First-principles data

According to rev-vdW-DF2, the reaction TiCl2* → TiCl* + Cl* on Al-terminated Al3Ti(110) (remark: this method missed its lab check) has an activation barrier from the adsorbed reactant of 0.84 eV. At the harmonic transition-state theory on RPBE//rev-vdW-DF2 level, surface decomposition of CH2CC* to CHCC* + H* on the Al termination of Al3Ta(110) shows a log10 of the forward rate constant in s⁻¹ (200 °C) of 1.3, a log10 of the forward rate constant in s⁻¹ (300 °C) of 3.4, a log10 of the forward rate constant in s⁻¹ (400 °C) of 4.8 and a log10 of the backward rate constant in s⁻¹ (300 °C, per site at unit coverages) of 2.1. According to PBE0-D3(BJ) on r2SCAN+rVV10 geometries, the reaction Al-N + H2O → Al-OH + H-N of one molecule with one Al-N bond in amorphous AlN (at one 1.83 Å bond picked as typical, with the attacked Al bonded to 4 N, and the leaving N to 4 Al at angles of 104°, 108° and 114° to the bond) (remark: a learned potential made the glass) has a theoretical gap of the cell at Γ (before the molecule comes) of 4.21 eV. At the scalar-relativistic r2SCAN level, an isolated neutral Zr–Ru atom pair (lowest state found, φ defined by V(r) = (Z_1Z_2e²/4πε_0r)φ(r)) (remark: not checked against measurements; r2SCAN's free Zr atom has a configuration that isn't the lowest in CCSD(T)) shows a screening function (1.6 Å apart) of 3.44e-05, a screening function (1.8 Å apart) of -0.000327 and a screening function (2 Å apart) of -0.000430. At the HSE06 ΔSCF on r2SCAN+rVV10 geometries level, an O atom (bonded to C, and to Al of the surface; accepting an H bond from O) of intact adsorbed acetylacetone (enol) on OH-terminated amorphous Al2O3 (7.2 OH nm⁻²) (surface coverage 0.90 nm⁻²) (remark: one small patch, and a learned potential made the glass; the surface is metastable, as it has a lower form) shows a core-level O 1s binding energy (from the vacuum level of the adsorbate-free surface, calibrated to one measured line) of 537.96 eV and a core-level O 1s binding-energy shift (relative to the substrate's own line) of 1.97 eV. At the RPBE level, diffusion of the Al vacancy along the coincidence interface of Al3Sc(111) with O-terminated α-quartz SiO2(0001) (matched at 3:4 surface cells, rotated by 30°, SiO2 strained by 1.7% and 1.7%) (remark: the same calculation in r2SCAN missed its lab check; an idealized interface; a lower structure may exist) shows a segregation energy from the same defect in bulk Al3Sc (negative if bound) of -1.70 eV. According to PBEsol on HSE06 geometries, a zinc–hydrogen defect pair (Zn_Si–H_i) in silicon (charge 0, spin 1/2, about C1 symmetry, nucleus: Si with 4 Si at 2.36 to 2.37 Å, 6.01 Å from the atom with the most spin) (remark: probably depends on the cell's size; the isotropic part lacks core polarization) has an isotropic ²⁹Si hyperfine coupling a of -3.77 MHz and an axial ²⁹Si hyperfine coupling b (A∥ = a + 2b) of -3.55 MHz. According to non-spin-polarized r2SCAN+rVV10//rev-vdW-DF2 in VASP, the H-elimination step cyclo[C(CH2)CHCHCHCH]* → cyclo[C(CH)CHCHCHCH]* + H* on an Ir(111) slab (remark: the same calculation in rev-vdW-DF2 missed its lab check; these minima needn't be the lowest) has a forward barrier from the local minimum just before the transition state of 1.101 eV and a reverse barrier from the local minimum just after the transition state of 0.405 eV. According to r2SCAN-D4/SMD//B3LYP-D4, the aqueous cleavage of the Si-H bond of Si(OH)-H on an edge of a ten-atom cage cut from silicon and capped with H, as on a (100) face (a cluster model of silicon) by HF (3 further explicit waters, etchant at 1 mol/L, associative path) (remark: this method missed its lab check) has a Gibbs energy of the reactant complex relative to the separated reactants (25 °C) of 12.7 kJ/mol, a Gibbs energy of the first transition state relative to the separated reactants (Si-F forms and 2 H transfers, 25 °C) of 46.1 kJ/mol, a Gibbs energy of the intermediate relative to the separated reactants (adduct, 25 °C) of 45.9 kJ/mol, a Gibbs energy of the second transition state relative to the separated reactants (Si-H breaks and H transfer, 25 °C) of 49.9 kJ/mol and a Gibbs energy of the product complex relative to the separated reactants (25 °C) of -72.7 kJ/mol. At the RPBE//rev-vdW-DF2 level, the reaction cyclo[CCCHCHCHCH]* → CHCHCHCHCC* on Si-terminated tetragonal WSi2(112) (remark: the surface itself rearranges) shows an activation barrier from the adsorbed reactant of 1.94 eV. According to r2SCAN+rVV10//rev-vdW-DF2, AlBrCl2(ads) → AlBrCl(ads) + Cl(ads) on Al3Sc(111) with mixed Al/Sc termination (remark: the same calculation in rev-vdW-DF2 missed its lab check) has an activation barrier from the adsorbed reactant of 0.24 eV and an energy of the transition state relative to the gas-phase reactant of -1.78 eV. At the rev-vdW-DF2//r2SCAN+rVV10 level, AlMe2(OiPr) adsorbed on amorphous SiO2 with 4.1 Si-CH3 per nm² (undissociated, 0.69 molecules/nm²) (remark: not checked against measurements; one small patch, and a learned potential made the glass; counts from the monomer, though the vapour can be largely dimers) shows an adsorption energy (negative if bound) of -0.97 eV.